Calculated properties

| compound | space group | case | theory | result | lab value |
|---|---|---|---|---|---|
| LaI₂ | Cm, monoclinic | - | r²SCAN+D3(BJ) | lattice parameter a 7.453 Å; lattice constant b 4.303 Å; c-axis length 8.004 Å | - |
| Hg₂BeTe₃ | P1, triclinic | Al_Hg (site 2 of 4), 1/8 substitution | DFT (r2SCAN) | lattice parameter a 4.401 Å; lattice constant b 7.725 Å; c-axis length 11.70 Å; ⟨d⟩ from the doped site to its 4 NNs 2.681 Å; change in average atomic volume -0.642 % | - |
| AlB2-type HfB2 | P6/mmm | Ta substituting for Hf, 1 in 8 | DFT (r2SCAN) | lattice parameter a 3.130 Å; c-axis length 3.453 Å; ⟨d⟩ from the doped site to its 12 NNs 2.487 Å; change in average atomic volume -1.180 % | - |
| CuMgCa | P4/nmm, tetragonal | - | DFT (r2SCAN) | lattice parameter a 4.270 Å; c-axis length 7.592 Å | - |
| Hg₃BeTe₄ | I4̄2m, tetragonal | Au_Hg (site 2 of 2), 1/12 substitution | DFT (r2SCAN) | lattice parameter a 6.301 Å; c-axis length 12.63 Å; ⟨d⟩ from the doped site to its 4 NNs 2.721 Å; change in average atomic volume -1.188 % | - |
| Al₄PSb₃ | Cm, monoclinic | - | DFT (r2SCAN) | lattice parameter a 7.353 Å; lattice constant b 4.247 Å; c-axis length 14.12 Å; crystal density 3.856 g/cm^3; nearest-neighbor distance averaged over all atoms 2.556 Å; average nearest-neighbor distance around Al (CN = 4) 2.605 Å | - |
| Al₃CrZn₂O₈ | R3̄m, rhombohedral | - | DFT (r2SCAN) | lattice parameter a 5.727 Å; c-axis length 14.25 Å | - |
| c-Zr₃N₄ | I4̄3d, cubic | Cu_Zr, Cu doping level: 8.33% | DFT (r2SCAN) | lattice parameter a 6.772 Å; ⟨d⟩ from the doped site to its 8 NNs 2.377 Å; change in average atomic volume -0.199 % | - |
| Ba2LaN2 | C2/m | - | r²SCAN+D3(BJ) | lattice parameter a 6.633 Å; lattice constant b 3.827 Å; c-axis length 10.90 Å; crystal density 5.416 g/cm^3; nearest-neighbor distance averaged over all atoms 2.674 Å; average nearest-neighbor distance around Ba (CN = 3) 2.687 Å | - |
| Fe₂C | Pbcm, orthorhombic | - | DFT (r2SCAN) | lattice parameter a 4.530 Å; lattice constant b 4.961 Å; c-axis length 4.847 Å; crystal density 7.544 g/cm^3; nearest-neighbor distance averaged over all atoms 1.946 Å; minimum interatomic distance 1.941 Å | Fe2C (phase not stated): density = 7.16 g/cm³ (X-ray density) |
| GaSiTe4 | I-4 | Zn substituting for Ga, 1 in 8 | DFT (r2SCAN) | lattice parameter a 6.006 Å; c-axis length 10.74 Å; ⟨d⟩ from the doped site to its 4 NNs 2.641 Å; change in average atomic volume -0.873 % | - |
| cubic In₂Ge₂O₇ | - | Ca_In, 1/8 substitution | DFT (r2SCAN) | lattice parameter a 9.766 Å; ⟨d⟩ from the doped site to its 2 NNs 2.250 Å; change in average atomic volume 0.848 % | - |